Calculated properties

* alpha-alumina, C–F complex (C_Al–F_O), charge +1, spin 1/2, about C1 symmetry, nucleus: Al with 5 O at 1.83 to 2.13 Å and 1 F at 1.85 Å, 3.17 Å from the atom with the most spin: HSE06 (remark: the isotropic part lacks core polarization) ²⁷Al isotropic hyperfine coupling constant 18.1 MHz, ²⁷Al anisotropic hyperfine constant b (A∥ = a + 2b) 1.55 MHz